DFT results

When Y in an interstitial position in c-elemental silicon (charge +3, atom: Y with 10 Si at 2.60 to 2.86 Å, part of the defect) is calculated with r²SCAN ΔSCF (remark: such values missed their lab check, which had only other elements; one k-point can split like atoms by about 0.3 eV), the Y 3d initial-state CLS vs. Y_Si (q = -1) is 0.43 eV.